Simulation summary

W (Pm-3n, cubic), Sc_W center, lowest-energy inequivalent site
functional: RPBE on r2SCAN geometries
remark: not checked against measurements
heat of solution of Sc from bulk scandium: 0.67 eV

iPrOH adsorbed on bare monoclinic HfO2(001), not dissociated, surface concentration 0.95E14 cm-2
functional: r2SCAN+rVV10
remark: the surface is metastable, as it has a lower form; at best metastable, as a reacted form is lower in r2SCAN+rVV10; a bond of the surface opens
E_ad (negative values indicate attraction to the surface): -2.39 eV

M-phase (P21/c) Hf0.5Zr0.5O2 (110) film with 8 layers of metal ions and vacuum on both sides, Hf/Zr alternating plane by plane, after adsorption of 3 HF per side per 38 Å² cell
functional: one-shot HSE06 on r2SCAN+rVV10 orbitals and geometries
remark: not checked against measurements; sensitive to the arrangement of H
IP − IP_bare (each from the bulk valence band edge and averaged over both faces): 1.89 eV

Ga-Zn-O in the amorphous phase (Ga:Zn at. ratio 1:1), O atom (neighbours Ga at 1.91 Å (which has 4 O), Ga at 1.92 Å (4 O), Zn at 1.98 Å (4 O), Zn at 2.25 Å (4 O)), quenched structure 2, no defects, broadening of 1 eV, energy axis shifted so the ZnO peak matches experiment
functional: r2SCAN with a full core hole
remark: not checked against measurements; a learned potential made the glass
X-ray absorption cross section at the single peak of the oxygen K edge: 1.38 Mb

amorphous In-Ga-Zn oxide (In:Ga:Zn = 10:1:1), O atom (bonded to 3 In; 3.32 Å from the defect) at an O vacancy (charge +2; the missing O was bonded to 2 In and 2 Zn; nearest metals Zn at 2.2 Å, In at 2.3 Å, In at 2.5 Å, Zn at 2.5 Å and In at 3.4 Å)
functional: r2SCAN
remark: such values missed their lab check; a learned potential made the glass
nuclear quadrupole coupling constant C_Q of ¹⁷O: 4.67 MHz
quadrupolar asymmetry: 0.05

HfNI* dissociation to HfI* and N* on HfN(100) with mixed Hf/N termination
functional: rev-vdW-DF2
remark: this method puts whole depositions too far uphill
energy of reaction with all species adsorbed separately: 2.90 eV

WSi2 (I4/mmm, tetragonal), self-supporting film (orientation (110), thickness 1.14 nm), 5 layers of atoms, upper face decorated with ordered fluorine adatoms (5.6 nm⁻²), J ∥ [1-1-1], T = 300 K
functional: RPBE on rescaled r2SCAN geometries
remark: not checked against measurements; functionals differ widely on its moments
ballistic conductance per unit width for a Fermi level shift of -0.2 eV: 5.65 G₀/nm
ballistic conductance per unit width for a Fermi level shift of -0.1 eV: 6.65 G₀/nm
ballistic conductance per unit width for a Fermi level shift of +0.1 eV: 6.11 G₀/nm
ballistic conductance per unit width for a Fermi level shift of +0.2 eV: 5.25 G₀/nm

amorphous SiO2 with 4.1 OH/nm², band of the Si-O stretch of OH bonded to Si (mixed with the bend of OH bonded to Si; motion of the slab's own bonds; the higher in wavenumber of 2 such; one mode per cell) at the reacting site before the step O-H* + Hf(NEtMe)4 → O-Hf(NEtMe)3* + HNEtMe, cell area 1.5 nm²
functional: rev-vdW-DF2
remark: one small patch, and a learned potential made the glass
d_avg of the bonds involved in the stretching mode: 1.607 Å

B- and P-doped silica glass with B:P:Si = 3:2:14 (simulated as Si28B6P4O75), reaction P-O + HCl → P-Cl + H-O of one molecule with one P-O bond, one bond selected for low product energy, r = 1.58 Å, CN(attacked P) = 4 O, CN(leaving O) = 1 P + 1 Si, angle at the leaving atom 122°
functional: PBE0-D3(BJ) on r2SCAN+rVV10 geometries
remark: the glass is a bond-switching model; the molecule splits at another bond first
calculated Γ–Γ gap of the periodic cell in the product configuration: 7.64 eV

Br-covered Mo(211) at a coverage of 8.3 Br atoms/nm², starting from the clean surface, removal of one surface atom as Mo(g), 0.97 nm² surface cell
functional: r2SCAN+rVV10
remark: not checked against measurements; an upper bound
E_removal (easiest site found, any ligands from the surface): 6.92 eV

single Cu adatom at a type-A step edge (square microfacet) of Zr(0001)
functional: PBEsol
total-energy difference, adatom at the base of the step minus adatom on the terrace: -0.513 eV

bare (0001)-oriented Ru, band of the symmetric C-H stretch of CH2 bonded to C and Zn (one mode per cell) at the reacting site before the step ZnEt* → Zn* + Et* (earlier: ZnEt2 dissociates at its bond to Et), cell area 1.0 nm²
functional: rev-vdW-DF2
d_avg of the bonds involved in the stretching mode: 1.104 Å

AlF3 adsorbate on D0₂₃-type ZrAl3(110), Al termination
functional: RPBE//rev-vdW-DF2
remark: the same calculation in rev-vdW-DF2 missed its lab check on binding energies
G_ads (harmonic), 10 Pa, 200 °C: -0.46 eV
G_ads (harmonic), 10 Pa, 300 °C: -0.21 eV
G_ads (harmonic), 10 Pa, 400 °C: 0.04 eV

trigonal LiNbO3, vanadium incorporated on the lithium sublattice
functional: HSE06
remark: less sure for a partly filled d or f shell; the host's gap is unsure; this method missed its lab check
ε(+4/+3) − E_v: 2.06 eV
E_c − ε(+4/+3): 3.07 eV
ε(+3/+2) − E_v: 2.66 eV
E_c − ε(+3/+2): 2.47 eV
ε(+2/+1) − E_v: 3.87 eV
E_c − ε(+2/+1): 1.26 eV

(111) CaF2, reaction Ca* + 2 F* + Si(CH3)3(OCH3)(g) → Ca vacancy + CaF(OCH3)(g) + SiF(CH3)3(g) at a top Ca atom (originally bonded to 7 F), 1.52 nm² surface cell
functional: ωB97M-V//r2SCAN+rVV10
remark: r2SCAN+rVV10 missed its lab check on which materials etch
energy of the overall reaction per atom removed: 6.79 eV

the reaction Ti(N(CH3)2)2Cl2* → Ti(CH3NCH2)(N(CH3)2)Cl2* + H* on Al-terminated γ-TiAl(110) precovered with 3.7 CH3CH(CH2)CH3 per nm², 1.37 nm² cell
functional: harmonic transition-state theory on r2SCAN+rVV10//rev-vdW-DF2
remark: the same calculation in rev-vdW-DF2 missed its lab check on clean surfaces' barriers; the barrier may be too high, as the path starts above the reactants' lowest state; the surface itself rearranges; the energy of spin polarization is rev-vdW-DF2's; the layer rearranges into a higher form than its reference, and a lower one may exist; may include a further rebuilding of the surface; the slab's lower magnetic state isn't used; may be too fast, as any rise to the separated fragments isn't counted
log10 of the reactive sticking probability at 300 °C, assuming no blocking by the layer: -18.6

gas-phase dissociative electron attachment e⁻ + Fe(C2Me2)(CO)4 → Fe(CO)4⁻ + MeC≡CMe, C2Me2: 2-butyne
functional: B2GP-PLYP-D3(BJ)//ωB97X-D3(BJ)
remark: not checked against measurements; the double hybrid and the other functionals disagree; spin-contaminated
thermodynamic threshold (T = 0 K): 0.39 eV

bare rutile TiO2(110), ordered monolayer of the carboxylic acid C13H10O2 (R-COOH → RCOO* + H*, R = biphenyl-4-yl, H* on a surface anion)
functional: r2SCAN+rVV10 on rev-vdW-DF2 geometries
remark: not checked against measurements; sensitive to the slab's thickness; a small difference, which magnifies errors
differential reaction energy per molecule from 2.61 to 3.49 molecules/nm² (negative = favorable): -2.0 eV

Ga-Zn-O in the amorphous phase (Ga:Zn at. ratio 1:2), Ga atom (bonded to 4 O at 1.83 to 1.87 Å) (the highest in coupling of 3 such), pristine, quenched model 5
functional: HSE06 on r2SCAN geometries
remark: such values missed their lab check; a learned potential made the glass
⁷¹Ga quadrupole coupling C_Q (eQV_zz/h): 16.7 MHz

amorphous In-Zn oxide (In:Zn = 5:1), In atom (bonded to 5 O and 1 H; to 6 O without the defect; 2.14 Å from the defect) at an O vacancy holding one H (charge +1; as H on metal; the missing O was bonded to 3 In; nearest metals In at 1.9 Å, In at 2.0 Å, In at 2.1 Å, In at 3.6 Å and In at 3.7 Å)
functional: r2SCAN
remark: such values missed their lab check, which had only other elements; a learned potential made the glass
¹¹⁵In nuclear quadrupole coupling constant (C_Q): 231 MHz
quadrupolar asymmetry: 0.49

cubic zinc-blende GaN with 16.7% of the cations substituted by Cr, relaxed lattice parameters and positions (zero stress), one Ga40Cr8N48 SQS, no configurational averaging
functional: HSE06 on r2SCAN+rVV10 geometries
remark: not checked against measurements; a structure has almost no gap, so the k-mesh may be too coarse
total energy relative to the wurtzite structure: 9.4 meV per formula unit

first saddle point on the reaction path for Si–O bond rupture by H3PO4 in water-solvated Si(OH)F2-OSiH3 (cluster model for SiO2), 2 further explicit waters, etchant at 1 mol/L, associative path; at this point: Si-O forms
functional: ωB97M-V/SMD//B3LYP-D4
Wiberg bond index (WBI) for the Si-O bond to the departing group: 0.73
IAO-derived charge of the silicon center: 2.00 e
q_IAO(leaving O): -1.02 e
WBI of the forming Si–O bond: 0.24

bond-cleaving attack of HF, accompanied by HCl, on the Si–N bond of the Si3N4 cluster model Si(NH2)(OH)2-NHSiH3 in water, with 3 extra water molecules treated explicitly, 1 mol L⁻¹ preassembled etchant, via an associative pathway
functional: r2SCAN-D4/SMD//B3LYP-D4
remark: this method missed its lab check; in ωB97M-V/SMD it lies below a neighboring minimum, so is no barrier from that side
free energy of the hydrogen-transfer transition state TS2 with respect to the isolated reactants at 25 °C: -57.4 kJ mol⁻¹

MgAl2O4 spinel, Zn_Al center, chemical potentials referenced to the elemental phases
functional: r2SCAN with HSE06 band edges
remark: not checked against measurements
formation energy for E_F in the middle of the band gap: 4.74 eV
favored charge state for the Fermi level at the gap center: -1 e